{"compound": "SrNiCuSi2", "space_group": "I-4m2", "method": "DFT-r2SCAN", "number of 3d electrons per nickel atom in filled states": 8.9, "nickel 3d band centre (filled states only, Fermi level at zero) [eV]": -1.96, "number of 3d electrons per copper atom in filled states": 9.7, "copper 3d band centre (filled states only, Fermi level at zero) [eV]": -3.69, "number of 3p electrons per silicon atom in filled states": 3.4, "silicon 3p band centre (filled states only, Fermi level at zero) [eV]": -2.99}
{"compound": "Ba2LaWO6", "space_group": "C2/m", "method": "r²SCAN+U", "number of 5d electrons per tungsten atom in filled states": 3.2, "tungsten 5d band centre (filled states only, valence band top at zero) [eV]": -5.12, "number of 2p electrons per oxygen atom in filled states": 5.0, "oxygen 2p band centre (filled states only, valence band top at zero) [eV]": -3.91}
{"compound": "Ag4Zn5Al2", "space_group": "P2/m", "method": "DFT-r2SCAN", "number of 4d electrons per silver atom in filled states": 9.8, "silver 4d band centre (filled states only, Fermi level at zero) [eV]": -5.84, "number of 3d electrons per zinc atom in filled states": 10, "zinc 3d band centre (filled states only, Fermi level at zero) [eV]": -7.89, "number of 3p electrons per aluminum atom in filled states": 2.8, "aluminum 3p band centre (filled states only, Fermi level at zero) [eV]": -4.30}
{"compound": "ScPtZnAl", "space_group": "F-43m", "method": "DFT-r2SCAN", "number of 3d electrons per scandium atom in filled states": 2.2, "scandium 3d band centre (filled states only, Fermi level at zero) [eV]": -2.44, "number of 5d electrons per platinum atom in filled states": 9.0, "platinum 5d band centre (filled states only, Fermi level at zero) [eV]": -3.84, "number of 3d electrons per zinc atom in filled states": 9.9, "zinc 3d band centre (filled states only, Fermi level at zero) [eV]": -7.84}
{"compound": "Ho5Ir2", "space_group": "C2/c", "method": "DFT-r2SCAN", "number of 5d electrons per holmium atom in filled states": 2.0, "holmium 5d band centre (filled states only, Fermi level at zero) [eV]": -2.10, "number of 5d electrons per iridium atom in filled states": 8.1, "iridium 5d band centre (filled states only, Fermi level at zero) [eV]": -2.95}
{"compound": "BiNiV2O8", "space_group": "P-3m1", "method": "r²SCAN+U", "number of 6s electrons per bismuth atom in filled states": 1.6, "bismuth 6s band centre (filled states only, valence band top at zero) [eV]": -8.49, "number of 6p electrons per bismuth atom in filled states": 1.1, "bismuth 6p band centre (filled states only, valence band top at zero) [eV]": -4.43, "number of 3d electrons per nickel atom in filled states": 8.1, "nickel 3d band centre (filled states only, valence band top at zero) [eV]": -2.94}
{"compound": "Sr3RhP2", "space_group": "Pnma", "method": "r²SCAN+rVV10", "number of 4d electrons per rhodium atom in filled states": 8.7, "rhodium 4d band centre (filled states only, Fermi level at zero) [eV]": -2.19, "number of 3p electrons per phosphorus atom in filled states": 4.5, "phosphorus 3p band centre (filled states only, Fermi level at zero) [eV]": -2.61}
{"compound": "MgNi4Au", "space_group": "F-43m", "method": "DFT-r2SCAN", "number of 3d electrons per nickel atom in filled states": 8.9, "nickel 3d band centre (filled states only, Fermi level at zero) [eV]": -1.78, "number of 5d electrons per gold atom in filled states": 9.7, "gold 5d band centre (filled states only, Fermi level at zero) [eV]": -4.89}
{"compound": "IrAsTe", "space_group": "P21/c", "method": "DFT-r2SCAN", "number of 5d electrons per iridium atom in filled states": 8.0, "iridium 5d band centre (filled states only, valence band top at zero) [eV]": -3.35, "number of 4s electrons per arsenic atom in filled states": 1.7, "arsenic 4s band centre (filled states only, valence band top at zero) [eV]": -11.62, "number of 4p electrons per arsenic atom in filled states": 3.4, "arsenic 4p band centre (filled states only, valence band top at zero) [eV]": -4.11}
{"compound": "ordered Ni3Sb0.8As0.2", "space_group": "P4/mmm", "method": "DFT-r2SCAN", "number of 4s electrons per arsenic atom in filled states": 1.7, "arsenic 4s band centre (filled states only, Fermi level at zero) [eV]": -12.74, "number of 4p electrons per arsenic atom in filled states": 3.7, "arsenic 4p band centre (filled states only, Fermi level at zero) [eV]": -5.76}
{"compound": "IrPdZnIn", "space_group": "Pmmm", "method": "DFT-r2SCAN", "number of 5s electrons per indium atom in filled states": 1.1, "indium 5s band centre (filled states only, Fermi level at zero) [eV]": -7.05, "number of 5p electrons per indium atom in filled states": 2.3, "indium 5p band centre (filled states only, Fermi level at zero) [eV]": -4.42}
{"compound": "C4H8N2O6U", "space_group": "C2/c", "method": "r²SCAN+rVV10", "number of 5f electrons per uranium atom in filled states": 2.6, "uranium 5f band centre (filled states only, valence band top at zero) [eV]": -2.43, "number of 2p electrons per carbon atom in filled states": 2.5, "carbon 2p band centre (filled states only, valence band top at zero) [eV]": -5.27, "number of 2p electrons per oxygen atom in filled states": 4.4, "oxygen 2p band centre (filled states only, valence band top at zero) [eV]": -3.51}
{"compound": "Sr2BiAlO6", "space_group": "P21/c", "method": "DFT-r2SCAN", "number of 2p electrons per oxygen atom in filled states": 5.2, "oxygen 2p band centre (filled states only, valence band top at zero) [eV]": -1.85}
{"compound": "rhodium orthovanadate", "space_group": "Cmmm", "method": "DFT-r2SCAN", "number of 4d electrons per rhodium atom in filled states": 7.1, "rhodium 4d band centre (filled states only, Fermi level at zero) [eV]": -3.17, "number of 3d electrons per vanadium atom in filled states": 2.9, "vanadium 3d band centre (filled states only, Fermi level at zero) [eV]": -4.27, "number of 2p electrons per oxygen atom in filled states": 4.8, "oxygen 2p band centre (filled states only, Fermi level at zero) [eV]": -4.54}
{"compound": "Li2V2O3(PO4)2", "space_group": "P21212", "method": "DFT-r2SCAN", "number of 3d electrons per vanadium atom in filled states": 2.9, "vanadium 3d band centre (filled states only, valence band top at zero) [eV]": -3.73, "number of 3p electrons per phosphorus atom in filled states": 1.0, "phosphorus 3p band centre (filled states only, valence band top at zero) [eV]": -4.78, "number of 2p electrons per oxygen atom in filled states": 4.9, "oxygen 2p band centre (filled states only, valence band top at zero) [eV]": -2.61}
{"compound": "La3YSb2", "space_group": "Immm", "method": "r²SCAN+rVV10", "number of 5s electrons per antimony atom in filled states": 1.5, "antimony 5s band centre (filled states only, Fermi level at zero) [eV]": -9.46, "number of 5p electrons per antimony atom in filled states": 3.7, "antimony 5p band centre (filled states only, Fermi level at zero) [eV]": -2.75}
{"compound": "BaAg2Sn2", "space_group": "I4/mmm", "method": "DFT-r2SCAN", "number of 5p electrons per tin atom in filled states": 3.3, "tin 5p band centre (filled states only, Fermi level at zero) [eV]": -2.24}
{"compound": "hexagonal Bi2Ge2Te5", "method": "r²SCAN+rVV10", "number of 5s electrons per tellurium atom in filled states": 1.8, "tellurium 5s band centre (filled states only, Fermi level at zero) [eV]": -11.77, "number of 5p electrons per tellurium atom in filled states": 4.2, "tellurium 5p band centre (filled states only, Fermi level at zero) [eV]": -3.33}
{"compound": "Fe4NiIr", "space_group": "P21/m", "method": "DFT-r2SCAN", "number of 3d electrons per iron atom in filled states": 6.7, "iron 3d band centre (filled states only, Fermi level at zero) [eV]": -2.79, "number of 3d electrons per nickel atom in filled states": 8.7, "nickel 3d band centre (filled states only, Fermi level at zero) [eV]": -2.50, "number of 5d electrons per iridium atom in filled states": 8.1, "iridium 5d band centre (filled states only, Fermi level at zero) [eV]": -3.33}
{"compound": "Ce2Ir5B2", "space_group": "R-3m", "method": "DFT-r2SCAN", "number of 5d electrons per cerium atom in filled states": 2.4, "cerium 5d band centre (filled states only, Fermi level at zero) [eV]": -2.97, "number of 4f electrons per cerium atom in filled states": 1.1, "cerium 4f band centre (filled states only, Fermi level at zero) [eV]": -0.87, "number of 5d electrons per iridium atom in filled states": 7.8, "iridium 5d band centre (filled states only, Fermi level at zero) [eV]": -3.32}
{"compound": "C12H9Ag3As2N2O12", "space_group": "P-1", "method": "r²SCAN+rVV10", "number of 1s electrons per hydrogen atom in filled states": 0.5, "hydrogen 1s band centre (filled states only, valence band top at zero) [eV]": -7.19}
{"compound": "ZrMnGe2", "space_group": "P4/nmm", "method": "DFT-r2SCAN", "number of 4d electrons per zirconium atom in filled states": 3.2, "zirconium 4d band centre (filled states only, Fermi level at zero) [eV]": -2.60, "number of 3d electrons per manganese atom in filled states": 5.6, "manganese 3d band centre (filled states only, Fermi level at zero) [eV]": -3.44, "number of 4s electrons per germanium atom in filled states": 1.4, "germanium 4s band centre (filled states only, Fermi level at zero) [eV]": -8.98}
{"compound": "K2Y2TeS6", "space_group": "C2/m", "method": "r²SCAN+rVV10", "number of 3p electrons per potassium atom in filled states": 6.0, "potassium 3p band centre (filled states only, valence band top at zero) [eV]": -13.09, "number of 4d electrons per yttrium atom in filled states": 1.7, "number of 5s electrons per tellurium atom in filled states": 2.0, "tellurium 5s band centre (filled states only, valence band top at zero) [eV]": -10.72, "number of 5p electrons per tellurium atom in filled states": 2.9}
{"compound": "Rb2NaTlF6", "space_group": "Fm-3m", "method": "DFT-r2SCAN", "number of 2p electrons per fluorine atom in filled states": 5.7, "fluorine 2p band centre (filled states only, valence band top at zero) [eV]": -1.03}
{"compound": "Sr2BiMnS5", "space_group": "Cmc21", "method": "DFT-r2SCAN", "number of 6s electrons per bismuth atom in filled states": 1.9, "bismuth 6s band centre (filled states only, valence band top at zero) [eV]": -10.05, "number of 6p electrons per bismuth atom in filled states": 2.2, "number of 3d electrons per manganese atom in filled states": 5.3, "manganese 3d band centre (filled states only, valence band top at zero) [eV]": -2.72, "number of 3p electrons per sulfur atom in filled states": 5.0}
{"compound": "C4H9CuNO3", "space_group": "P21/c", "method": "r²SCAN+rVV10", "number of 2p electrons per nitrogen atom in filled states": 4.0, "nitrogen 2p band centre (filled states only, valence band top at zero) [eV]": -6.04, "number of 1s electrons per hydrogen atom in filled states": 0.6, "hydrogen 1s band centre (filled states only, valence band top at zero) [eV]": -5.99, "number of 3d electrons per copper atom in filled states": 9.3, "copper 3d band centre (filled states only, valence band top at zero) [eV]": -1.94}
{"compound": "Ce3EuO4Br4", "space_group": "P4mm", "method": "r²SCAN+rVV10", "number of 5d electrons per cerium atom in filled states": 1.3, "cerium 5d band centre (filled states only, Fermi level at zero) [eV]": -4.82, "number of 4f electrons per cerium atom in filled states": 1.2, "cerium 4f band centre (filled states only, Fermi level at zero) [eV]": -0.79, "number of 5d electrons per europium atom in filled states": 1.1, "europium 5d band centre (filled states only, Fermi level at zero) [eV]": -4.28}
{"compound": "Ra2Au", "space_group": "Pnnm", "method": "DFT-r2SCAN", "number of 5d electrons per gold atom in filled states": 9.8, "gold 5d band centre (filled states only, Fermi level at zero) [eV]": -4.80}
{"compound": "Ni7Au2", "space_group": "P-31m", "method": "DFT-r2SCAN", "number of 3d electrons per nickel atom in filled states": 8.8, "nickel 3d band centre (filled states only, Fermi level at zero) [eV]": -2.06, "number of 5d electrons per gold atom in filled states": 9.7, "gold 5d band centre (filled states only, Fermi level at zero) [eV]": -5.33}
{"compound": "Sc2NiGa8", "space_group": "P4/mmm", "method": "DFT-r2SCAN", "number of 4p electrons per gallium atom in filled states": 2.1, "gallium 4p band centre (filled states only, Fermi level at zero) [eV]": -4.07}
{"compound": "Co2MnV3(PO4)6", "space_group": "P1", "method": "r²SCAN+U", "number of 3d electrons per cobalt atom in filled states": 7.1, "cobalt 3d band centre (filled states only, valence band top at zero) [eV]": -4.08, "number of 3d electrons per manganese atom in filled states": 4.8, "manganese 3d band centre (filled states only, valence band top at zero) [eV]": -4.55, "number of 3d electrons per vanadium atom in filled states": 3.0, "vanadium 3d band centre (filled states only, valence band top at zero) [eV]": -3.83}
{"compound": "Ba2GaSbO6", "space_group": "Fm-3m", "method": "DFT-r2SCAN", "number of 5s electrons per antimony atom in filled states": 0.7, "antimony 5s band centre (filled states only, valence band top at zero) [eV]": -8.07, "number of 5p electrons per antimony atom in filled states": 1.1, "antimony 5p band centre (filled states only, valence band top at zero) [eV]": -4.57, "number of 2p electrons per oxygen atom in filled states": 5.2, "oxygen 2p band centre (filled states only, valence band top at zero) [eV]": -1.85}